Simulation summary

DFT-HSE06 run on ZrO2(010) slab (space group Pnma), slab thickness = 4.0 Å finished: electron affinity = 2.3 eV; vs lab value: ZrO2 (phase not stated): electron affinity 2.4 eV
r2SCAN+D3(BJ) run on ordered In0.25Ga0.75Se0.75S0.25 (space group P3m1), point defect Si(Ga) (site 1 of 3), substitution level 1/12 finished: unit cell dimension a = 3.781 Å, unit-cell edge length c = 16.09 Å, average distance from the impurity site to the 4 nearest atoms = 2.312 Å, volumetric strain based on volume per atom = -0.019 %
DFT (LDA) run on MgSn, (100) film, thickness ≈ 11 Å, indices referred to the ordered cell, Ca substituted for the outermost Mg (remark: doubtful) finished: density of states within about 0.2 eV of the Fermi energy = 0.521 states/eV per atom
DFT-PBE run on CrF3 (space group R-3c), point defect V(Cr)^{0}, 32 atoms per supercell finished: average outward displacement of the defect's nearest neighbors = 0.171 Å, maximum host-atom displacement = 0.187 Å
PBE+U run on K2NiO2 (space group I4/mmm) finished: largest single-site spin moment (m_max) = 1.526 Bohr magnetons
DFT-r2SCAN run on CoPtNi (space group P3m1), point defect Co(Ni)^{0}, 27 atoms per supercell finished: density of states within about 0.4 eV of the Fermi energy = 0.981 states/eV per atom, spin polarization near the Fermi level = -66.20 %, M_tot per cell = 28.27 Bohr magnetons, largest single-site spin moment (m_max) = 2.166 Bohr magnetons
DFT-PBE run on NiPdSi(110) slab (space group F-43m), slab thickness = 7.8 Å finished: computed band gap = 0.0 eV
DFT-PBE run on ordered Rb0.5K0.5Pt2Se3 (space group R3m) finished: unit cell dimension a = 7.542 Å, unit-cell edge length c = 20.24 Å
DFT (LDA) run on CrOBr (space group Pmmn), sheet, thickness 1 layer finished: total magnetic moment per atom = 1.0 μB/atom
HSE06@PBE run on In2Al2S5O (space group C2) finished: computed band gap = 1.7 eV
LAK run on SnSb2Se2Te2 (space group R3m), sheet, 1 layer (remark: doubtful) finished: electron affinity = 4.5 eV
DFT-PBE run on ordered Ga0.5Al0.5P (space group P3m1), point defect V(Al)^{0}, 36 atoms per supercell finished: M_tot per cell = 1.074 Bohr magnetons, largest single-site spin moment (m_max) = 0.158 Bohr magnetons
RPBE+D3 run on stishovite (SiO2), (100) facet, slab thickness = 8.4 Å finished: electron affinity = 3.9 eV; vs lab value: SiO2 (amorphous): electron affinity 0.9 eV (298 K)
vdW-DF run on ordered W0.5Mo0.5(010) slab (space group Cmmm), slab thickness = 8.9 Å finished: density of states within about 0.2 eV of the Fermi energy = 0.874 states/eV per atom
DFT-r2SCAN run on ordered Be5Hf0.5Zr0.5 (space group P6/mmm), point defect Hf(Be)^{0} (site 2 of 3), 36 atoms per supercell finished: average outward displacement of the defect's nearest neighbors = 0.193 Å, maximum host-atom displacement = 0.196 Å
DFT-PBEsol run on FeCu4Al5 (space group P4/mmm), point defect Ni(Fe), substitution level 1/4 finished: substitutional energy = -0.3 eV